r2SCAN run on BeZnSi₂Sb₄ [I-4] finished: lowest optical phonon at the zone centre (negative if imaginary) = 72.52 cm⁻¹
PET-OMAD-S (machine-learned potential) run on BeZnCd₄Te₆ [Cm] finished: lowest optical phonon at the zone centre (negative if imaginary) = 31.94 cm⁻¹
r2SCAN run on β-molybdenum diboride finished: lowest optical phonon at the zone centre (negative if imaginary) = 192.7 cm⁻¹
rVV10 run on phosphorus trifluoride (PF₃) [Ama2] finished: lowest optical phonon at the zone centre (negative if imaginary) = 42.85 cm⁻¹
PBEsol run on Sn₅Ge₄Pb₃ [Cm] finished: lowest optical phonon at the zone centre (negative if imaginary) = 12.27 cm⁻¹
MACE-MPA-0 (machine-learned potential) run on VCr₃ [Immm] finished: lowest optical phonon at the zone centre (negative if imaginary) = 214.5 cm⁻¹
LDA run on Pb5S2Se3 [R-3m] finished: lowest optical phonon at the zone centre (negative if imaginary) = 33.25 cm⁻¹
PBEsol run on CsKLi₂ZrSe₄ [P2], -2% uniaxial deformation along [100] finished: lowest optical phonon at the zone centre (negative if imaginary) = 28.75 cm⁻¹, mean electronic relative permittivity = 4.275, long-wavelength refractive index (mean over directions) = 2.068
HSE06 run on hexagonal Mn3Ge [P63/mmc], -2.25% uniaxial strain along [0001] finished: lowest optical phonon at the zone centre (negative if imaginary) = 91.12 cm⁻¹
HSE06 run on V₅Ge [Cmmm], pressurized to 10 GPa finished: lowest optical phonon at the zone centre (negative if imaginary) = 147.5 cm⁻¹
r2SCAN run on Cs₂Pd₂PtSe₄ [Fmmm] finished: lowest optical phonon at the zone centre (negative if imaginary) = 45.39 cm⁻¹, mean electronic relative permittivity = 6.420, long-wavelength refractive index (mean over directions) = 2.534
r2SCAN run on KNa₂ZnH₅ [Immm], under biaxial strain of -1% in the (001) plane finished: lowest optical phonon at the zone centre (negative if imaginary) = 83.64 cm⁻¹, mean electronic relative permittivity = 3.828, long-wavelength refractive index (mean over directions) = 1.956
r2SCAN run on TlZnRhI₆ [P312], in the TlCdRhI₆ lattice finished: lowest optical phonon at the zone centre (negative if imaginary) = 21.86 cm⁻¹
HISS run on Sc₂ZnAl₃ [R-3m] finished: lowest optical phonon at the zone centre (negative if imaginary) = 127.2 cm⁻¹
PBEsol run on LiMgSb [P6₃mc] finished: lowest optical phonon at the zone centre (negative if imaginary) = 59.26 cm⁻¹, mean electronic relative permittivity = 10.88, long-wavelength refractive index (mean over directions) = 3.299
r2SCAN run on BaCrNiAs₂ [I-4m2], pressurized to 16 GPa finished: lowest optical phonon at the zone centre (negative if imaginary) = 124.9 cm⁻¹
PET-OMAD-S (machine-learned potential) run on Rb₂AuAgS₂ [C2/m] finished: lowest optical phonon at the zone centre (negative if imaginary) = 26.11 cm⁻¹
r2SCAN run on VInAsF6 [P3] finished: lowest optical phonon at the zone centre (negative if imaginary) = 77.95 cm⁻¹
r2SCAN run on ScNi₂Ge₂ [I4/mmm] finished: lowest optical phonon at the zone centre (negative if imaginary) = 102.8 cm⁻¹
PBEsol run on Sc₃In₂GaN₆ [P3m1], +2.25% shear, axes [1-100] and [0001] finished: lowest optical phonon at the zone centre (negative if imaginary) = 55.23 cm⁻¹
HSE06 run on ordered Hf₀.₅Zr₀.₅VSi [I4mm] finished: lowest optical phonon at the zone centre (negative if imaginary) = 133.4 cm⁻¹
LDA run on CsCl-type PdAl, under biaxial strain of +1.2% in the (001) plane (remark: doubtful: the k-mesh, or the interpolation on it, may be too coarse) finished: lowest optical phonon at the zone centre (negative if imaginary) = 236.4 cm⁻¹
PBEsol run on tellurium (Te) [R-3], pressurized to 1.5 GPa finished: lowest optical phonon at the zone centre (negative if imaginary) = 67.24 cm⁻¹
LDA run on CrB-type scandium monosilicide, -2% uniaxial deformation along [010] finished: lowest optical phonon at the zone centre (negative if imaginary) = 196.0 cm⁻¹